DFT results

tetragonal strontium titanate [I4/mcm], Mg dopant on a Ti site next to a missing O atom, charge +1, spin 1/2, on the O site with 4 Sr and 2 Ti at a mean 2.49 Å, about C1 symmetry, nucleus: Sr with 11 O at 2.60 to 2.84 Å, 2.6 Å from the atom with the most spin
functional: r²SCAN on HSE06 geometries
remark: this charge is never the stable one; some of the distortion may be the host's own
⁸⁷Sr QCC (eQV_zz/h): -30.0 MHz
Voronoi spin population of the atom: -0.004 electrons

monoclinic HfO2 [P21/c], Sr on Hf's site next to W on Hf's site, charge -2, spin 1, about C1 symmetry, nucleus: Sr with 7 O at 2.27 to 2.47 Å, part of the defect, 3.34 Å from the atom with the most spin
functional: DD-PBE0 on HSE06 geometries
⁸⁷Sr QCC (eQV_zz/h): 49.7 MHz
Voronoi spin population of the atom: 0.001 electrons

HfZrO4 [Pc], N on O's site next to Sr on Hf's site, polar orthorhombic phase, Hf and Zr in alternate (001) planes, charge +2, spin 1/2, on the O site with 2 Hf and 1 Zr at a mean 2.11 Å, about C1 symmetry, nucleus: Sr with 7 O at 2.26 to 2.79 Å and 1 N at 2.53 Å, part of the defect, 2.53 Å from the atom with the most spin
functional: r²SCAN on HSE06 geometries
⁸⁷Sr QCC (eQV_zz/h): 81.5 MHz
Voronoi spin population of the atom: 0.003 electrons